We ran HSE on Bi_Ga defect in a free-standing GaS monolayer (remark: such sites, shapes and spins missed their lab check) and found that its total magnetic moment (spin only) in charge state 0 is 0.0 μB, its separation between the Bi atom and its closest neighbour, S, for q = 0 is 2.67 Å, its QB(Bi) at q = 0 is 0.95 e, its total magnetic moment (spin only) in charge state -1 is 1 μB, its separation between the Bi atom and its closest neighbour, S, for q = -1 is 2.71 Å and its QB(Bi) at q = -1 is 0.65 e. We ran HSE on interstitial hydrogen close to the interface of o-Hf₀.₅Zr₀.₅O₂(100) with amorphous SiO₂ (4.1 Å into the orthorhombic Hf0.5Zr0.5O2 from interface 2, bonded to 1 O at charge +1, bonded to 1 Hf + 2 Zr at charge -1) (remark: one site in one model; the H stays a proton, with its electrons on the stack's own atoms) and found that its total spin magnetic moment (q = 0) is 1 μB, its nearest-neighbour distance of the H atom (H–O), q = 0 is 1.004 Å, its q_IAO(H), charge state 0 is 0.29 e and its largest Hirshfeld atomic magnetic moment, on Zr, in charge state 0 is 0.30 μB. We ran HSE on Se-substitutional Ge in freestanding ML 1T-PtSe₂ (remark: such sites, shapes and spins missed their lab check) and found that its total magnetic moment (spin only) in charge state +1 is 1 μB, its separation between the Ge atom and its closest neighbour, Pt, for q = +1 is 2.35 Å, its QB(Ge) at q = +1 is 0.89 e, its total magnetic moment (spin only) in charge state 0 is 0.0 μB, its separation between the Ge atom and its closest neighbour, Pt, for q = 0 is 2.37 Å and its QB(Ge) at q = 0 is 0.88 e. When a Ga dangling bond (backed by three N) near the interface of Si3N4 on the polar faces of GaN (0.6 Å into the GaN from interface 1, the Ga face, (0001), of GaN against Si3N4) is calculated with HSE (remark: one site in one model), the total spin magnetic moment (q = -1) is 0.00 μB, the nearest-neighbour distance of the Ga atom (Ga–N), q = -1 is 2.112 Å and the q_IAO(Ga), charge state -1 is 0.21 e. We ran r²SCAN on the Li interstitial defect in hydrogenated amorphous silicon nitride with excess Si (SiN:H, 13 at.% H) (charge state q = +1, arithmetic mean over cells) (remark: the glass is a bond-switching model) and found that its M_tot at the migration TS is 0 μB, its Li nearest-neighbor distance at the top of the migration barrier is 1.84 Å and its strain energy of the amorphous host at the migration saddle point is 0.67 eV. We ran HSE on C on Se's site in free-standing monolayer SnSe (puckered) (remark: such sites, shapes and spins missed their lab check) and found that its total magnetic moment (spin only) in charge state +2 is 0.0 μB, its separation between the C atom and its closest neighbour, Se, for q = +2 is 1.97 Å, its QB(C) at q = +2 is -1.27 e, its total magnetic moment (spin only) in charge state +1 is 1 μB, its separation between the C atom and its closest neighbour, Se, for q = +1 is 1.93 Å and its QB(C) at q = +1 is -1.23 e. When an O vacancy near the interface of amorphous SiO2 on amorphous InGaZnO4 (1.2 Å into the amorphous InGaZnO4 from interface 2, at a site bonded to 3 In) is calculated with HSE (remark: one site in one model), the total spin magnetic moment (q = +2) is 0.00 μB and the d_min(In–In) across the vacancy, q = +2 is 3.72 Å. When one H atom on free-standing pristine graphene (where it lands) is calculated with RPBE-D3(0) on r²SCAN+rVV10 geometries, the net magnetic moment is 1 μB. When O vacancy in the vicinity of the a-Al₂O₃/a-ZrO₂ interface (distance to interface 1 = 0.1 Å, in a-Al₂O₃, nearest neighbors 1 × Al, 2 × Zr) is calculated with HSE (remark: one site in one model), the total spin magnetic moment (q = -1) is 1 μB, the d_min(Zr–Zr) across the vacancy, q = -1 is 3.00 Å and the largest Hirshfeld atomic magnetic moment, on Zr, in charge state -1 is 0.44 μB. When a Se vacancy near the interface of amorphous HfO2 on monolayer WSe2 (1.6 Å into the monolayer WSe2 from interface 2, at a site bonded to 3 W) is calculated with HSE06+D3(BJ) (remark: one site in one model), the total spin magnetic moment (q = -1) is 1 μB, the d_min(W–W) across the vacancy, q = -1 is 2.93 Å and the largest Hirshfeld atomic magnetic moment, on W, in charge state -1 is 0.57 μB. We ran HSE on an O vacancy near the interface between monoclinic ZrO₂(001) and amorphous SiO₂, ZrO₂ on top (site in the amorphous SiO₂ film, 4.9 Å off interface 1, CN = 2 (Si)) (remark: one site in one model) and found that its total spin magnetic moment (q = +2) is 0.00 μB and its d_min(Si–Si) across the vacancy, q = +2 is 4.37 Å. When a Ga vacancy near the interface of Al2O3 on GaN(0001) (3.4 Å into GaN from interface 1, Ga-polarity (0001) face of GaN touching Al₂O₃, 4 bonds to N) is calculated with HSE (remark: one site in one model), the total spin magnetic moment (q = 0) is 3 μB, the d_min(N–N) across the vacancy, q = 0 is 3.45 Å and the largest Hirshfeld atomic magnetic moment, on N, in charge state 0 is 0.74 μB. When the C interstitial near the SiO₂/4H-SiC(112̄0) interface (0.9 Å into the 4H-SiC from interface 1, bonded to 1 C + 2 Si at charge +2, bonded to 1 C + 3 Si at charge -2) is calculated with HSE (remark: one site in one model; the defect moves or rebonds away from this site), the total spin magnetic moment (q = 0) is 0.00 μB, the nearest-neighbour distance of the C atom (C–C), q = 0 is 1.554 Å and the q_IAO(C), charge state 0 is -0.85 e. When defect complex of an oxygen vacancy and an added nitrogen atom near the a-Al₂O₃/a-InGaZnO₄ heterointerface (at a depth of 0.4 Å in amorphous Al₂O₃ from interface 2) is calculated with HSE (remark: one site in one model), the total spin magnetic moment (q = +3) is 2 μB, the nearest-neighbour distance of the N atom (N–O), q = +3 is 1.228 Å, the q_IAO(N), charge state +3 is -0.12 e and the largest Hirshfeld atomic magnetic moment, on N, in charge state +3 is 0.98 μB. We ran HSE on H_i in the interfacial region of Si₃N₄ on Si(001) (0.5 Å into Si from interface 1, 1 N bond(s) at q = +1, 1 Si bond(s) at q = -1) (remark: one site in one model; its depth differs with its charge) and found that its total spin magnetic moment (q = +1) is 0.00 μB, its nearest-neighbour distance of the H atom (H–N), q = +1 is 1.021 Å and its q_IAO(H), charge state +1 is 0.33 e. We ran HSE on defect complex of an oxygen vacancy and an added sulfur atom near the a-Al₂O₃/a-InGa₃Zn₂O₈ heterointerface (at a depth of 0.7 Å in amorphous Al₂O₃ from interface 1) (remark: one site in one model) and found that its total spin magnetic moment (q = 0) is 0.00 μB, its nearest-neighbour distance of the S atom (S–Al), q = 0 is 2.26 Å and its q_IAO(S), charge state 0 is -0.35 e. When an O vacancy near the interface of SiO₂ on Si₃N₄ (site in the amorphous Si₃N₄ film, 0.4 Å off interface 2, CN = 2 (Si)) is calculated with HSE (remark: one site in one model), the total spin magnetic moment (q = +2) is 0.00 μB and the d_min(Si–Si) across the vacancy, q = +2 is 4.87 Å. We ran HSE on interstitial H near the interface of SiO2 on Si(110) (0.0 Å into the Si from interface 2, bonded to 1 O at charge +1, bonded to 1 Si at charge -1) (remark: one site in one model; a charge may be bound only by the small cell) and found that its total spin magnetic moment (q = 0) is 1 μB, its nearest-neighbour distance of the H atom (H–Si), q = 0 is 1.496 Å, its q_IAO(H), charge state 0 is -0.14 e and its largest Hirshfeld atomic magnetic moment, on Si, in charge state 0 is 0.41 μB. We ran HSE on interstitial H near the interface of pseudomorphic Si0.5Ge0.5 on Si(001) (4.2 Å into the Si0.5Ge0.5 from interface 1, bonded to 2 Si at charge +1, bonded to 1 Si at charge -1) (remark: one site in one model) and found that its total spin magnetic moment (q = 0) is 1 μB, its nearest-neighbour distance of the H atom (H–Si), q = 0 is 1.633 Å, its q_IAO(H), charge state 0 is -0.11 e and its largest Hirshfeld atomic magnetic moment, on Si, in charge state 0 is 0.19 μB. When V_N near the Al₀.₂₅Ga₀.₇₅N/GaN(0001) interface, with the Al₀.₂₅Ga₀.₇₅N pseudomorphic (6.2 Å into GaN from interface 2, N-polarity (0001̄) face of GaN touching Al₀.₂₅Ga₀.₇₅N, 4 bonds to Ga) is calculated with HSE (remark: one site in one model), the total spin magnetic moment (q = 0) is 1 μB, the d_min(Ga–Ga) across the vacancy, q = 0 is 2.93 Å and the largest Hirshfeld atomic magnetic moment, on Ga, in charge state 0 is 0.15 μB. When substitutional Hf on the Mo site in freestanding 2H-MoSe₂ monolayer is calculated with HSE (remark: the spin is unsure; such sites, shapes and spins missed their lab check), the total magnetic moment (spin only) in charge state +1 is 3 μB and the total magnetic moment (spin only) in charge state 0 is 2 μB. When one S atom on free-standing graphene with a six-atom hole (one ring) whose 6 rim atoms are replaced by O (at the transition state for passing through) is calculated with HSE06-D3(BJ) on r²SCAN+rVV10 geometries, the net magnetic moment is 2 μB. We ran HSE06+D3(BJ) on an O(Al)2 dangling-bond defect near the a-Al₂O₃/ML-MoS₂ interface (at a depth of 1.2 Å in amorphous Al₂O₃ from interface 1) (remark: one site in one model) and found that its total spin magnetic moment (q = 0) is 1 μB, its nearest-neighbour distance of the O atom (O–Al), q = 0 is 1.791 Å, its q_IAO(O), charge state 0 is -0.59 e and its largest Hirshfeld atomic magnetic moment, on O, in charge state 0 is 0.64 μB. We ran HSE on interstitial H near the interface of Al2O3 on As-terminated In0.5Ga0.5As(001) (1.2 Å into the In0.5Ga0.5As from interface 2, the lower As-terminated (001) face of In0.5Ga0.5As against Al2O3, bonded to 1 As at charge +1, bonded to 1 As at charge -1) (remark: one site in one model) and found that its total spin magnetic moment (q = -1) is 0.00 μB, its nearest-neighbour distance of the H atom (H–As), q = -1 is 1.528 Å and its q_IAO(H), charge state -1 is 0.01 e.